Calculations on calcium-doped Hf$_{0.5}$Zr$_{0.5}$O$_{2}$ in the polar Pca2_1 phase, Ca on 6.25% of cation sites with compensating V_O on 3.12% of O sites ((001) film at +2% biaxial strain, one quasi-random Hf15Zr15Ca2O62 cell, single domain, axis 1 the long one and 3 along the polarization as counted from fluorite) with r2SCAN (remark: not checked against measurements) yield a piezoelectric constant e33 of -1.67 C/m², a piezoelectric constant e31 of -2.76 C/m², a piezoelectric constant e32 of -1.93 C/m², a piezoelectric constant e15 of -0.56 C/m² and a piezoelectric constant e24 of 0.36 C/m².
Calculations on wurtzite ZnO with Li on 16.7% of the cation sites and Al on 16.7% of the cation sites (stress-free, one quasi-random Zn32Li8Al8O48 cell, single domain) with r2SCAN+rVV10 (remark: not checked against measurements) yield a piezoelectric constant e33 of 1.32 C/m², a piezoelectric constant e31 of -0.56 C/m², a piezoelectric constant e15 of -0.50 C/m² and a piezoelectric constant e31,f of a clamped film of -1.21 C/m².
Calculations on wurtzite AlN co-doped with Zn (25% of cation sites) and Ti (25% of cation sites) (stress-free, one quasi-random Al24Zn12Ti12N48 cell, single domain) with r2SCAN+rVV10 (remark: not checked against measurements) yield a piezoelectric constant e33 of 1.59 C/m², a piezoelectric constant e31 of -0.48 C/m², a piezoelectric constant e15 of -0.21 C/m² and a piezoelectric constant e31,f of a clamped film of -1.24 C/m².
Calculations on wurtzite Al$_{0.67}$Sc$_{0.33}$N alloyed with Ga at 8.33% of the cation sites ((0001) film at +1% biaxial strain, one quasi-random Al28Sc16Ga4N48 cell, single domain) with PBEsol (remark: not checked against measurements) yield a piezoelectric constant e33 of 3.02 C/m², a piezoelectric constant e31 of -0.75 C/m², a piezoelectric constant e15 of -0.19 C/m² and a piezoelectric constant e31,f of a clamped film of -3.12 C/m².
With r2SCAN+rVV10, we obtain for Pca21-phase ZrO$_{2}$ doped with 3.12% Gd and 3.12% Ga (cation-site basis) and containing 1.56% compensating O vacancies (O-site basis) (stress-free, one quasi-random Zr30GdGaO63 cell, single domain, axis 1 the long one and 3 along the polarization as counted from fluorite) (remark: not checked against measurements) a piezoelectric constant e33 of -1.35 C/m², a piezoelectric constant e31 of -1.01 C/m², a piezoelectric constant e32 of -1.70 C/m², a piezoelectric constant e15 of -0.08 C/m² and a piezoelectric constant e24 of 0.85 C/m².
Calculations on polar orthorhombic (Pca21) HfO2 with La on 12.5% of the cation sites and Nb on 12.5% of the cation sites (stress-free, one quasi-random Hf24La4Nb4O64 cell, single domain, axis 1 the long one and 3 along the polarization as counted from fluorite) with LDA (remark: not checked against measurements) yield a piezoelectric constant e33 of -2.71 C/m², a piezoelectric constant e31 of -1.86 C/m², a piezoelectric constant e32 of -1.26 C/m², a piezoelectric constant e15 of -0.20 C/m² and a piezoelectric constant e24 of 0.91 C/m².
With PBEsol, we obtain for wurtzite GaN co-doped with Zn (8.33% of cation sites) and Ge (8.33% of cation sites) (stress-free, one quasi-random Ga40Zn4Ge4N48 cell, single domain) (remark: not checked against measurements) a piezoelectric constant e33 of 0.72 C/m², a piezoelectric constant e31 of -0.43 C/m², a piezoelectric constant e15 of -0.28 C/m² and a piezoelectric constant e31,f of a clamped film of -0.61 C/m².
Calculations on polar orthorhombic (Pca21) ZrO$_{2}$ with Ce on 18.8% of the cation sites (stress-free, one quasi-random Zr26Ce6O64 cell, single domain, axis 1 the long one and 3 along the polarization as counted from fluorite) with HSE06 (remark: not checked against measurements) yield a piezoelectric constant e33 of -1.17 C/m², a piezoelectric constant e31 of -1.47 C/m², a piezoelectric constant e32 of -1.57 C/m², a piezoelectric constant e15 of -0.21 C/m² and a piezoelectric constant e24 of 0.68 C/m².
With LDA, we obtain for Al/Ta co-substituted Pca2₁ HfO$_{2}$ (Al on 12.5% of cation sites, Ta on 12.5% of cation sites) (stress-free, one quasi-random Hf24Al4Ta4O64 cell, single domain, axis 1 the long one and 3 along the polarization as counted from fluorite) (remark: not checked against measurements) a piezoelectric constant e33 of -1.52 C/m², a piezoelectric constant e31 of -2.34 C/m², a piezoelectric constant e32 of -1.52 C/m², a piezoelectric constant e15 of -0.32 C/m² and a piezoelectric constant e24 of 0.89 C/m².
With LDA, we obtain for wurtzite GaN with Li on 12.5% of the cation sites and Si on 25% of the cation sites (stress-free, one quasi-random Ga30Si12Li6N48 cell, single domain) (remark: not checked against measurements) a piezoelectric constant e33 of 0.86 C/m², a piezoelectric constant e31 of -0.42 C/m², a piezoelectric constant e15 of -0.28 C/m² and a piezoelectric constant e31,f of a clamped film of -0.63 C/m².
Calculations on wurtzite AlN with Sc on 33.3% of the cation sites ((0001) film at -1% biaxial strain, one quasi-random Al32Sc16N48 cell, single domain) with LDA (remark: not checked against measurements) yield a piezoelectric constant e33 of 2.43 C/m², a piezoelectric constant e31 of -0.82 C/m², a piezoelectric constant e15 of -0.33 C/m² and a piezoelectric constant e31,f of a clamped film of -2.45 C/m².
With r2SCAN+rVV10, we obtain for wurtzite GaN co-doped with Mg (4.17% of cation sites) and Hf (4.17% of cation sites) (stress-free, one quasi-random Ga44Mg2Hf2N48 cell, single domain) (remark: not checked against measurements) a piezoelectric constant e33 of 0.94 C/m², a piezoelectric constant e31 of -0.46 C/m², a piezoelectric constant e15 of -0.31 C/m² and a piezoelectric constant e31,f of a clamped film of -0.73 C/m².
With PBEsol, we obtain for polar orthorhombic (Pca21) Hf$_{0.5}$Zr$_{0.5}$O$_{2}$ with V on 12.5% of the cation sites and N on 6.25% of the anion sites (stress-free, one quasi-random Hf14Zr14V4O60N4 cell, single domain, axis 1 the long one and 3 along the polarization as counted from fluorite) (remark: not checked against measurements) a piezoelectric constant e33 of -1.97 C/m², a piezoelectric constant e31 of -2.98 C/m², a piezoelectric constant e32 of -1.95 C/m², a piezoelectric constant e15 of -0.50 C/m² and a piezoelectric constant e24 of 0.63 C/m².
With HSE06, we obtain for wurtzite Al$_{0.75}$Sc$_{0.25}$N alloyed with La at 8.33% of the cation sites (stress-free, one quasi-random Al32Sc12La4N48 cell, single domain) (remark: not checked against measurements) a piezoelectric constant e33 of 2.29 C/m², a piezoelectric constant e31 of -0.64 C/m², a piezoelectric constant e15 of -0.41 C/m² and a piezoelectric constant e31,f of a clamped film of -1.82 C/m².
With r2SCAN, we obtain for polar orthorhombic (Pca21) HfO2 with Sm on 6.25% of the cation sites and compensating vacancies on 1.56% of the O sites (stress-free, one quasi-random Hf30Sm2O63 cell, single domain, axis 1 the long one and 3 along the polarization as counted from fluorite) (remark: not checked against measurements) a piezoelectric constant e33 of -1.34 C/m², a piezoelectric constant e31 of -1.74 C/m², a piezoelectric constant e32 of -1.48 C/m², a piezoelectric constant e15 of -0.30 C/m² and a piezoelectric constant e24 of 0.58 C/m².
With LDA, we obtain for wurtzite GaN alloyed with Sc at 8.33% of the cation sites ((0001) film at +3% biaxial strain, one quasi-random Ga44Sc4N48 cell, single domain) (remark: not checked against measurements) a piezoelectric constant e33 of 1.56 C/m², a piezoelectric constant e31 of -0.24 C/m², a piezoelectric constant e15 of -0.16 C/m² and a piezoelectric constant e31,f of a clamped film of -0.76 C/m².